Formula, Symmetry, Method, Result
tetragonal Ir1 Pt2 W3, "P4/mmm, #123", DFT-PBEsol, min. optical phonon freq. at Γ (imag. as negative) 74.98 cm⁻¹; basal-plane ρe-ph at room temperature 18.31 uOhm cm; phonon contribution to the c-axis resistivity at room temperature 51.18 uOhm cm; λ 0.701; electronic mean free path ℓ at room temperature 5.934 nm
monoclinic Re1 Sb4 V1, "Cm, #8", PET-OMAD-S (machine-learned potential), min. optical phonon freq. at Γ (imag. as negative) 97.13 cm⁻¹